Simulation summary

(10-10)-oriented Pd5Sn surface (#155), t_film = 8.3 Å
functional: PBEsol
remark: doubtful
DOS within ~0.2 eV of E_F: 1.052 states/eV per atom

Pt2AgGa (#123), Si_Ga center, 1 out of 8
functional: PET-MAD-S 1.6 (machine-learned potential)
substitution energy: 0.2 eV

NiSe2O5 (#15), Vac_O^{×} center (site 1 of 3), relative to the pure elements, supercell of 32 atoms
functional: r2SCAN+rVV10
E_form: 1.7 eV

ScZn3InO6 (#160), Au_Zn center (site 3 of 3), 1 out of 9
functional: r2SCAN+D3(BJ)
calculated largest energy gap near the Fermi level: 0.563 eV
calculated ε(lowest unoccupied) − ε(highest occupied): 0.563 eV

K2Cu3Ge5O14 (#2), Ga_Ge center (site 3 of 3), 1 out of 5
functional: SevenNet-0 (machine-learned potential)
substitution energy: 0.2 eV

CsBeCl3 (#12)
functional: PBEsol+D3(BJ)
calculated E_g: 5.5 eV

NbMoSe4 (C2/m)
functional: r2SCAN+D3(BJ)
unit-cell edge length a: 26.29 Å
lattice constant b: 3.385 Å
c-axis length: 5.865 Å
mass density: 6.589 g/cm3
average nearest-neighbor distance ⟨d_NN⟩: 2.545 Å
conventional-cell β: 102.8 deg

(001)-oriented MgPd2As surface (#62), t_film = 11.2 Å
functional: HSEsol
DOS within ~0.2 eV of E_F: 0.366 states/eV per atom

Rb2SrZn2SeS3 (#8)
functional: MACE-MPA-0 (machine-learned potential)
isotropic aggregate V_S: 1.912 km/s
Debye characteristic temperature from elastic data: 208.0 K

ScPd14Ag (P4/mmm), neutral Pd vacancy (site 1 of 5), 32-atom cell
functional: BEEF-vdW
DOS within ~0.4 eV of E_F: 1.157 states/eV per atom

CsB2TaO6 (Pmn21), Nb substituting for Ta, 1 in 4
functional: r2SCAN+D3(BJ)
remark: doubtful: it includes the strain energy of another functional's geometry
substitution energy: 0.8 eV

(100)-oriented Ru2CuAl3 surface (#51), t_film = 10.4 Å
functional: HSE06
DOS within ~0.2 eV of E_F: 0.371 states/eV per atom

(010)-oriented BaAu2SnS4 surface (#23), t_film = 7.7 Å
functional: HSE06
average nearest-neighbor distance ⟨d_NN⟩: 2.440 Å
slab thickness between the outermost nuclei: 6.860 Å
smallest interatomic separation: 2.315 Å

Fe4CoAl2 (#166), Fe_Al^{×} center, supercell of 28 atoms
functional: PBEsol
mean outward relaxation of the nearest neighbours around the defect: -0.020 Å
largest displacement of a host atom: 0.043 Å

YAl (#63)
functional: PBEsol
ΔH_f: -0.4 eV per atom

Pb3SeTe2 (#15)
functional: HSE06
calculated lowest direct band-gap energy E_dir: 1.043 eV